CoCuSnBi in P3m1, (11-20) surface, 6.1 Å film by BEEF-vdW -> work function 4.48 eV
GeSiO4 in Cmmm, (010) surface, 6.1 Å film by GW (G0W0 from r²SCAN) -> calculated minimum direct band gap 6.150 eV
In3Ga4PAs6 in Cm by DFT-PBEsol -> Hill shear modulus 34.78 GPa, Young's modulus (Voigt–Reuss–Hill average) 88.13 GPa, νH 0.267, empirical-model Hv 5.252 GPa
GeSi5(010) in P21/m, hydrogen-terminated film, 7.7 Å thick by HSE03 -> calculated minimum direct band gap 1.677 eV
LaScCu4 in P6/mmm by vdW-DF-cx (remark: doubtful: it includes the strain energy of another functional's geometry) -> E_form -0.18 eV/atom
Y4TeSe2 in R-3m, neutral Se interstitial, supercell size: 28 atoms by MS0 -> density of states within about 0.4 eV of the Fermi energy 0.456 states/eV per atom
BaAuZn2Ga in Fmm2 by DFT-PBEsol -> atomic volume 21.5 Å³ per atom
TaVMoC2 in R3m, (11-20) surface, 4.5 Å film by DFT-HSE06 -> calculated electronic band gap 0.00 eV